DFT results

compound; case; theory; remark; atomic charge of the reacting F atom at the transition state from Bader analysis [e]
Mo(110) with a terrace F coverage of 8.0 nm⁻²; etch step *MoF5 + *F → MoF6(g) (the Mo is an adatom, and takes F from the terrace), in-plane supercell area: 1.12 nm2; r²SCAN+rVV10; the saddle may be that of another motion; -0.69